{"formula": "AgAu2SrZn", "sg": "I-4m2", "xc": "DFT (r2SCAN)", "energy width ΔE of the hyperbolic window [eV]": 0.00, "interband ε2 averaged over 800–2500 nm": 34}
{"formula": "AuRhTa2", "sg": "Pmmm", "xc": "DFT (r2SCAN)", "energy width ΔE of the hyperbolic window [eV]": 0.00, "interband ε2 averaged over 800–2500 nm": 33}
{"formula": "Al2LaZn10", "sg": "Fmmm", "xc": "DFT (r2SCAN)", "energy width ΔE of the hyperbolic window [eV]": 0.00, "interband ε2 averaged over 800–2500 nm": 55}
{"formula": "Ag3Zr2", "sg": "P4/nmm", "xc": "DFT (r2SCAN)", "energy width ΔE of the hyperbolic window [eV]": 0.00, "interband ε2 averaged over 800–2500 nm": 28}
{"formula": "Ag5SnZn2", "sg": "I4/mmm", "xc": "DFT (r2SCAN)", "energy width ΔE of the hyperbolic window [eV]": 0.00, "interband ε2 averaged over 800–2500 nm": 41}
{"formula": "CaCu9Sn2", "sg": "P4/mbm", "xc": "DFT (r2SCAN)", "energy width ΔE of the hyperbolic window [eV]": 0.00, "interband ε2 averaged over 800–2500 nm": 60}
{"formula": "BiMgPd2", "sg": "P4/mmm", "xc": "DFT (r2SCAN)", "energy width ΔE of the hyperbolic window [eV]": 0.00, "interband ε2 averaged over 800–2500 nm": 36}
{"formula": "Ag4In3Sc2", "sg": "P-3m1", "xc": "DFT (r2SCAN)", "energy width ΔE of the hyperbolic window [eV]": 0.00, "interband ε2 averaged over 800–2500 nm": 43}
{"formula": "Y4Ni3Pt", "sg": "Pm", "xc": "DFT (r2SCAN)", "energy width ΔE of the hyperbolic window [eV]": 0.00, "interband ε2 averaged over 800–2500 nm": 38}
{"formula": "Ca3Mg9Pd2", "sg": "Immm", "xc": "DFT (r2SCAN)", "energy width ΔE of the hyperbolic window [eV]": 0.00, "interband ε2 averaged over 800–2500 nm": 36}
{"formula": "AuBr6Cu2Rb2", "sg": "C2/m", "xc": "r2SCAN+rVV10", "energy width ΔE of the hyperbolic window [eV]": 0.32, "interband ε2 averaged over 800–2500 nm": 2.2}
{"formula": "Ga4La2PtZn3", "sg": "P-4m2", "xc": "DFT (r2SCAN)", "energy width ΔE of the hyperbolic window [eV]": 0.00, "interband ε2 averaged over 800–2500 nm": 33}
{"formula": "BaLa3Mg4", "sg": "Pmmm", "xc": "DFT (r2SCAN)", "energy width ΔE of the hyperbolic window [eV]": 0.00, "interband ε2 averaged over 800–2500 nm": 30}
{"formula": "SrNi5B2", "sg": "Immm", "xc": "DFT (r2SCAN)", "energy width ΔE of the hyperbolic window [eV]": 0.00, "interband ε2 averaged over 800–2500 nm": 35}
{"formula": "Ag4Al2Ca3", "sg": "C2/m", "xc": "DFT (r2SCAN)", "energy width ΔE of the hyperbolic window [eV]": 0.00, "interband ε2 averaged over 800–2500 nm": 42}
{"formula": "Ag3ThBr2Cl6", "sg": "C2/m", "xc": "r2SCAN+rVV10", "energy width ΔE of the hyperbolic window [eV]": 0.30, "interband ε2 averaged over 800–2500 nm": 1.6}
{"formula": "ordered Mg0.5Zn0.5", "sg": "Pnma", "xc": "DFT (r2SCAN)", "energy width ΔE of the hyperbolic window [eV]": 0.00, "interband ε2 averaged over 800–2500 nm": 47}
{"formula": "Ca2Rh2Zn3", "sg": "C2/m", "xc": "DFT (r2SCAN)", "energy width ΔE of the hyperbolic window [eV]": 0.00, "interband ε2 averaged over 800–2500 nm": 36}
{"formula": "BaNi2P2", "sg": "Fddd", "xc": "DFT (r2SCAN)", "energy width ΔE of the hyperbolic window [eV]": 0.00, "interband ε2 averaged over 800–2500 nm": 35}
{"formula": "As2CuPdSr", "sg": "P4/nmm", "xc": "DFT (r2SCAN)", "energy width ΔE of the hyperbolic window [eV]": 0.00, "interband ε2 averaged over 800–2500 nm": 35}
{"formula": "Ni7Sb3", "sg": "C2/m", "xc": "DFT (r2SCAN)", "energy width ΔE of the hyperbolic window [eV]": 0.00, "interband ε2 averaged over 800–2500 nm": 49}
{"formula": "CaBe2Ge2-type Ir2Si2Tb", "xc": "DFT (r2SCAN)", "energy width ΔE of the hyperbolic window [eV]": 0.00, "interband ε2 averaged over 800–2500 nm": 31}
{"formula": "AlPt3Si4Sr2", "sg": "P-4m2", "xc": "DFT (r2SCAN)", "energy width ΔE of the hyperbolic window [eV]": 0.00, "interband ε2 averaged over 800–2500 nm": 30}
{"formula": "N4Y3Zr", "sg": "Cmmm", "xc": "DFT (r2SCAN)", "energy width ΔE of the hyperbolic window [eV]": 0.00, "interband ε2 averaged over 800–2500 nm": 0.75}